Simulation summary

* Al₃Fe₂Si (Fd3̄m, No. 227), Ge-for-Si substitution, substituted fraction x = 1/4: HSEsol electronic DOS in a window of about ±0.4 eV centered on the Fermi energy 0.307 states/eV per atom
* BaIr4Si4 (I4/m): GGA-PBEsol electronic DOS in a window of about ±0.4 eV centered on the Fermi energy 0.278 states/eV per atom